Calculated properties

wurtzite zinc oxide (P6_3mc, No. 186), P_O defect, charge q = 0, spin moment 1 μB, orientationally averaged
functional: PBEsol (partly with r2SCAN force constants) + T-matrix and Boltzmann transport
remark: the same calculation in r2SCAN missed its lab check; leaves out scattering by the defect's spin or reorientation; the change in the bonds probably reaches beyond the atoms calculated; sensitive to a small gap between the defect's levels
κL at room temperature with 1 × 10¹⁷ defects/cm³: 46.3 W/m-K
phononic thermal conductivity at room temperature with 1 × 10¹⁸ defects per cubic centimeter: 45.9 W/m-K
phonon thermal conductivity at room temperature and a defect density of 1 × 10¹⁹ cm⁻³: 42.1 W/m-K
phonon thermal conductivity at room temperature and a defect density of 1 × 10²⁰ cm⁻³: 28.1 W/m-K
lattice thermal conductivity (LTC) with 1 × 10^21 defects/cm^3 at room temperature: 10.9 W/m-K

beta-silicon nitride, As_Si defect, defect charge +1, conc. 1E20 cm-3, w/o free-carrier scattering, directional avg.
functional: r2SCAN + T-matrix and Boltzmann transport
remark: this method missed its lab check on dopants that give free carriers; this method makes the pure crystal's conductivity far too high
lattice thermal conductivity at room temperature with defect scattering from the mass difference only: 120 W/m-K